Computed values

Within DFT-r2SCAN, Ba5Ga2Bi (space group I4/mcm) is found to have an E_form of -0.6 eV per atom. Br4La4O3 (space group Pmm2) was studied in DFT-r2SCAN, where its E_form equals -3.0 eV per atom. Rb2GdTbTe4 (rubidium gadolinium terbium telluride) (space group P-3m1) was studied in r²SCAN+rVV10, where its E_form equals -1.6 eV per atom. Within DFT-r2SCAN, intermetallic Mg4CuGa (space group C2/c) is found to have an E_form of -0.1 eV per atom. intermetallic V2Rh3Cu (space group Cmmm) was studied in DFT-r2SCAN, where its E_form equals -0.3 eV per atom. Rb2CuAlP2 (space group Ibam) was studied in r²SCAN+rVV10, where its E_form equals -0.5 eV per atom. Within r²SCAN+rVV10, H2ILa (space group P-3m1) is found to have an E_form of -1.1 eV per atom. Nd2Pd2O7 (neodymium palladium oxide) (space group Fd-3m) was studied in DFT-r2SCAN, where its E_form equals -2.0 eV per atom. C10H7ClN4 (space group P-1) was studied in r²SCAN+rVV10, where its E_form equals 0.0 eV per atom. intermetallic WNiPt14 (space group P4/mmm) was studied in DFT-r2SCAN, where its E_form equals -0.1 eV per atom. NbPd9Ag2 (space group P4/mmm) was studied in DFT-r2SCAN, where its E_form equals -0.2 eV per atom. Ag5O10P2 (space group P-1) was studied in DFT-r2SCAN, where its E_form equals -1.1 eV per atom. Within DFT-r2SCAN, B2BaMg2O6 (space group P-1) is found to have an E_form of -2.9 eV per atom. Within r²SCAN+rVV10, C21H16N2 (space group P-1) is found to have an E_form of 0.0 eV per atom. C8H18Cl6N10P6 (space group P-1) was studied in r²SCAN+rVV10, where its E_form equals -0.4 eV per atom. Sr2CaTi3O9 (space group P1) was studied in DFT-r2SCAN, where its E_form equals -3.4 eV per atom. Within r²SCAN+U, CaLaCrWO6 (space group Pc) is found to have an E_form of -2.9 eV per atom. intermetallic Cr5Ir (space group Cmmm) was studied in DFT-r2SCAN, where its E_form equals 0.0 eV per atom. Within r²SCAN+rVV10, C2H6N4S (space group C2/c) is found to have an E_form of -0.2 eV per atom. AsP2Sr4 (space group I-42d) was studied in r²SCAN+rVV10, where its E_form equals -1.3 eV per atom. Within DFT-r2SCAN, intermetallic TiVZn2 (space group P4/mmm) is found to have an E_form of -0.2 eV per atom. Within DFT-r2SCAN, Ge2Pd3Sc3Si (space group P-62m) is found to have an E_form of -1.0 eV per atom. Within DFT-r2SCAN, LaPdZn2 (space group Cmcm) is found to have an E_form of -0.6 eV per atom. Sr2Rh4Sb3 (strontium rhodium antimonide) (space group Cmce) was studied in DFT-r2SCAN, where its E_form equals -0.7 eV per atom. V2Ni3Rh3 (space group Pmmm) was studied in DFT-r2SCAN, where its E_form equals -0.3 eV per atom. Within DFT-r2SCAN, BaY2TiN4 (barium yttrium titanium nitride) (space group Cmcm) is found to have an E_form of -1.7 eV per atom. Within r²SCAN+rVV10, C12H8AgN2O4 (space group P21/c) is found to have an E_form of -0.2 eV per atom. intermetallic Y3Mg3ZnAl2 (space group P-62m) was studied in DFT-r2SCAN, where its E_form equals -0.4 eV per atom. intermetallic BaMg3Au (space group Pm-3m) was studied in DFT-r2SCAN, where its E_form equals -0.3 eV per atom. Within r²SCAN+rVV10, CsSb2 (cesium antimonide) (space group C2/m) is found to have an E_form of -0.5 eV per atom. intermetallic RbZn13 (space group Fm-3c) was studied in DFT-r2SCAN, where its E_form equals -0.1 eV per atom. intermetallic Ag5Sn2 (space group C2/c) was studied in DFT-r2SCAN, where its E_form equals 0.1 eV per atom.